NH adsorbed on bare Rh(111), coverage 1.01 per nm², intact
functional: rev-vdW-DF2
d_min(N_ads-Rh_surf): 1.97 Å